Crystal	Case	Functional	Remark	Adsorption energy (negative if bound) [eV]
HfCp(NMe2)3 adsorbed on hydroxylated wurtzite ZnO(10-10), with 3.0 terminal OH, 3.0 bridging OH and 3.0 H2O per nm²	undissociated, 0.75 molecules/nm²	HSE06-D3//r2SCAN+rVV10	not checked against measurements; at best metastable, as a reacted form is lower in r2SCAN+rVV10	-0.95
SiCl4 on the bare InP(110) surface	undissociated, 0.68 molecules/nm²	rev-vdW-DF2//r2SCAN+rVV10	the same calculation in r2SCAN+rVV10 missed its lab check; at best metastable, as a reacted form is lower in r2SCAN+rVV10	-0.44